Simulation summary

formula & symmetry & system & functional & remark & defect formation enthalpy ΔHf [eV] \\
\hline
CdPb₃Se₃Te & R3m, No. 160 & neutral lead-on-tellurium antisite, 32-atom supercell, elemental reference states & DFT (r2SCAN) & - & 2.46 \\
SnLaMg & P6₃/mmc, No. 194 & neutral vacancy on the magnesium sublattice, 36-atom supercell, elemental reference states & hybrid DFT (HSE06) & doubtful: it includes the strain energy of another functional's geometry & 0.50 \\
CaPb2SnTe4 & P2/m & neutral Sn-on-Te antisite (next to 1 Ca, 3 Pb and 2 Sn), 32-atom cell, from the pure elements & DFT (LDA) & doubtful: it includes the strain energy of another functional's geometry & 2.15 \\
AlNaSe₂ & I4̄2d, No. 122 & neutral vacancy on the selenium sublattice, 32-atom supercell, elemental reference states & DFT (r2SCAN) & - & 3.31 \\
beta-SnLi & - & neutral vacancy on the tin sublattice (site 1 of 2), 24-atom simulation cell, Li-rich chemical potentials & hybrid DFT (HSE06) & doubtful: it includes the strain energy of another functional's geometry & 0.46 \\
Ge7Si & Pm & neutral Ge vacancy (site 2 of 7), 32-atom cell, Si-rich & revTPSS & doubtful: it includes the strain energy of another functional's geometry & 2.28 \\
SrCu7O12 & Im-3 & neutral Cu vacancy (4-fold site), 40-atom cell, from the pure elements & DFT (r2SCAN) & - & 5.91 \\
Y2ZnGa3 & P3m1 & neutral Y vacancy (site 1 of 2), 24-atom cell, from the pure elements & r2SCAN+D3(BJ) & - & 2.75 \\
NiPt₅Ge₃ & Cm, No. 8 & neutral platinum-on-germanium antisite (next to 1 Ni and 8 Pt), 27-atom supercell, elemental reference states & DFT (PBEsol) & - & 1.95 \\
GaHf₃C & Cmcm, No. 63 & neutral hafnium self-interstitial, 30-atom supercell, elemental reference states & DFT (PBEsol) & - & 5.33 \\
LaScPd6 & P4/mmm & neutral Pd vacancy (next to 8 Pd and 4 Sc), 32-atom cell, from the pure elements & PET-MAD-S 1.6 (machine-learned potential) & - & 2.00 \\
Zr₂Hf₆CN₇ & Pmmm, No. 47 & neutral vacancy on the hafnium sublattice (site 1 of 4), 32-atom supercell, elemental reference states & PET-OMAD-S (machine-learned potential) & - & 2.89 \\
Ti₂CGe & R3̄m, No. 166 & neutral germanium-on-titanium antisite, 28-atom supercell, elemental reference states & rMS-RPBEl & doubtful: it includes the strain energy of another functional's geometry & 3.69 \\
ordered SnS₁.₅Te₀.₅ & P3m1, No. 156 & neutral vacancy on the sulfur sublattice (site 4 of 6), 48-atom supercell, elemental reference states & rVV10 & - & 1.46 \\
Zn₃Be₂Se₅ & R3m, No. 160 & neutral vacancy on the selenium sublattice (site 4 of 5), 40-atom supercell, elemental reference states & optB88-vdW & doubtful: it includes the strain energy of another functional's geometry & 4.97 \\
Ni₄Pt₃Fe₄Mn & Pmmm, No. 47 & neutral vacancy on the iron sublattice (site 1 of 3), 48-atom supercell, elemental reference states & DFT (PBEsol) & - & 1.50 \\